[MACE-MPA-0 (machine-learned potential)] silver antimony sulfide (R3m): formation energy per atom = -0.10 eV per atom; vs lab value: AgSbS2 (phase not stated): formation enthalpy -103 kJ/mol (298 K, EMF)